At the rev-vdW-DF2//r2SCAN+rVV10 level, the reaction O-AlMe2* + H2O2 → O-AlMe(OMe)* + H2O (oxidant's insertion; following O-H* + AlMe3 → O-AlMe2* + CH4; the grafted Al is bonded to one O and one OH of the surface) on (101)-oriented alpha-cristobalite SiO2 with a silanol number of 4.9 OH/nm2 (all single silanols) (A_cell = 1.63 nm²) (remark: not checked against measurements) shows a reactant Ead (negative for exothermic adsorption) of -0.82 eV, a ΔE from infinitely separated reactants to infinitely separated products of -4.17 eV, an E(adsorbed products before desorption) − E(separated reactants) of -4.73 eV and a desorption energy of the gas-phase product of 0.56 eV.